Calculations on Ti2Al2WRu3 (P4mm, #99) with PBEsol yield a density of states within about 0.2 eV of the Fermi level of 0.682 states/eV per atom, a shear modulus (Hill average) of 84.29 GPa, a Young's modulus (Hill average) of 224.0 GPa, an elastic constant C11 of 329.1 GPa, an elastic constant C12 of 168.5 GPa and an elastic constant C13 of 172.1 GPa.